DFT results

* AgScTe2 (I-42d), under an applied pressure of 1 GPa: PET-OMat-S (machine-learned potential) enthalpy relative to the P-4m2 phase -1.91 meV per atom
* SiZrO4 (P21/c), under an applied pressure of 3 GPa: r2SCAN (remark: doubtful: it includes the strain energy of another functional's geometry) enthalpy relative to the P-4m2 phase -369.5 meV per atom